First-principles data

## BaPt2Ag2Au [Cccm]
PBEsol results
E_f: -0.32 eV per atom

## Ti2RhAu3 [P4mm]
r2SCAN results
computed energy gap: 0.00 eV

## ZrCuSiAs-type LaZnAsO
r2SCAN results
energy at which optical absorption first reaches 10 per micrometre: 2.640 eV
optical reflectivity at a wavelength of 589 nm: 31.69 %
index of refraction at 589 nm: 3.576
absorption index k at 589 nm: 0.032
index of refraction at 193 nm: 1.591
absorption index k at 193 nm: 1.985

## ordered GaP0.5As0.5 [Cm]
r2SCAN results
E_f: -0.47 eV per atom

## Zr4CuP [P4/mcc]
r2SCAN results
cell parameter a: 6.486 Å
c-axis length: 5.383 Å
volumetric mass density: 6.739 g/cm³
mean nearest-neighbor separation: 2.741 Å
average distance from P to its 10 nearest neighbors: 2.751 Å

## SrSnN2 [I-42d]
PBEsol results
hole effective mass (harmonic mean over directions): 0.599 m₀

## ordered HgGeSe0.5S0.5 [Pmm2], 1 + 1 superlattice
PBEsol results
remark: doubtful
volumetric mass density: 7.741 g/cm³
c-axis length: 7.225 Å

## CuAl4 [C2/m]
PET-OMAD-S (machine-learned potential) results
Hill-averaged shear modulus GH: 32.56 GPa
aggregate Young's modulus Y (VRH): 87.08 GPa
polycrystalline Poisson's ratio ν (Hill average): 0.337
vL (polycrystal): 5.905 km s⁻¹
vt (polycrystal): 2.928 km s⁻¹
Debye temperature from elastic constants: 396.8 K

## AgCu2InBi2 [P-4m2]
r2SCAN results
density of states within about 0.4 eV of the Fermi energy: 0.353 states/eV per atom

## MnFeCo6Ga4 [Cmmm], 2 + 2 superlattice
PBEsol results
mean atomic volume: 11.5 Å³/atom

## hcp indium
r2SCAN results
remark: doubtful: the k-mesh, or the interpolation on it, may be too coarse
cell parameter a: 3.406 Å
c-axis length: 5.284 Å
mean nearest-neighbor separation: 3.293 Å

## Al2SeSBr2 [Pm]
CAM-B3LYP results
energy at which optical absorption first reaches 10 per micrometre: 8.123 eV
optical reflectivity at a wavelength of 589 nm: 8.769 %
index of refraction at 589 nm: 1.841
absorption index k at 589 nm: 0.000
index of refraction at 193 nm: 2.128
absorption index k at 193 nm: 0.000

## Nb3Ru [Cmcm]
LDA (VWN) results
computed energy gap: 0.00 eV

## CaIrO3-type magnesium metagermanate
r2SCAN results
volumetric mass density: 5.294 g/cm³
mean nearest-neighbor separation: 1.930 Å
cell parameter a: 2.810 Å
b lattice parameter: 9.335 Å
c-axis length: 6.931 Å
average distance from Ge to its 6 nearest neighbors: 1.908 Å
experimental value: MgGeO3 (ilmenite, R-3): density = 4.97 g/cm³

## Ga2SSe2 [I41md]
HSE06 results
mean atomic volume: 27.9 Å³/atom

## CoPtCu [C2/m]
PBEsol results
cell parameter a: 11.32 Å
b lattice parameter: 2.635 Å
c-axis length: 5.142 Å
volumetric mass density: 14.07 g/cm³
mean nearest-neighbor separation: 2.547 Å
cell angle beta (conventional cell): 102.2 °

## ordered SrMg0.5Zn0.5PF [P-4m2], 1 + 1 superlattice
HSE06 results
computed energy gap: 2.37 eV

## MnCoFe2 [P4/mmm], 1 + 1 superlattice
MEAM (force field) results
bulk modulus B: 181 GPa

## MgCdC3 [P2/c], 2 + 2 superlattice
r2SCAN results
volumetric mass density: 4.746 g/cm³
mean nearest-neighbor separation: 1.722 Å
cell parameter a: 5.229 Å
b lattice parameter: 9.447 Å
c-axis length: 5.139 Å
cell angle beta (conventional cell): 107.8 °

## ScAlTe3 [Imm2], 1 + 1 superlattice
PBEsol results
mean atomic volume: 36.7 Å³/atom

## Ge2HfZrO6 [Pm], 1 + 1 superlattice
r2SCAN results
mean atomic volume: 14.1 Å³/atom

## CuInSeS [Pm], 2 + 2 superlattice
PBEsol results
Hill-averaged shear modulus GH: 24.29 GPa
aggregate Young's modulus Y (VRH): 65.25 GPa
polycrystalline Poisson's ratio ν (Hill average): 0.343
vL (polycrystal): 4.350 km s⁻¹
vt (polycrystal): 2.126 km s⁻¹
Debye temperature from elastic constants: 252.4 K

## TaAl2 [Pnma]
HSE06 results
density of states within about 0.4 eV of the Fermi energy: 0.302 states/eV per atom

## Hf3Zr3FeSe2 [P-62m], 1 + 1 superlattice
LDA results
density of states within about 0.4 eV of the Fermi energy: 0.791 states/eV per atom